DFT results

| formula | theory | remark | result |
|---|---|---|---|
| Al(111)/TaN(11−20) (ε-TaN type) interface | r2SCAN+rVV10 | this method failed its lab check | work of separation W_sep 1.92 J/m^2; work of adhesion (limited to the metal's work of cohesion) 1.92 J/m^2 |
| Im-3m Cs(110) on a P6_3mc BeO(11-20) substrate | r2SCAN+rVV10 | this method failed a lab check: work of separation | work of separation W_sep 0.16 J/m^2 |
| I-42d MgGeP2(100) on F-43m ZnS(110) | r2SCAN+rVV10 | - | work of separation W_sep 0.63 J/m^2; closest atomic contact across the interface 2.12 angstrom; interface dipole potential -0.16 eV |
| Fm-3m MgS(100) on I4/mmm Ba2SnO4(001) | r2SCAN+rVV10 | - | work of separation W_sep 0.51 J/m^2; closest atomic contact across the interface 1.97 angstrom; interface dipole potential 1.67 eV |
| Fd-3m Ge(110) on an I-42d MgSiAs2(110) substrate, fit 3 | r2SCAN+rVV10 | - | ideal work of separation 1.46 J/m^2; minimum atom–atom separation across the interface 2.39 angstrom; interface dipole energy 0.13 eV |
| Pnma Ni2Si(001) on a R-3 MnTiO3(10-14) substrate | r2SCAN+rVV10 | this method failed a lab check: work of separation | work of separation W_sep 1.57 J/m^2 |
| Fm-3m PtSn2(110) on R-3m PtCoO2(01-12) | r2SCAN+rVV10 | - | work of separation W_sep 1.61 J/m^2; closest atomic contact across the interface 2.14 angstrom; junction contact potential -0.41 eV |
| Pnnm CuSe2(001) on a P2_1/c Pt5Se4(001) substrate | r2SCAN+rVV10 | - | work of separation W_sep 0.74 J/m^2; closest atomic contact across the interface 2.52 angstrom; junction contact potential -0.13 eV |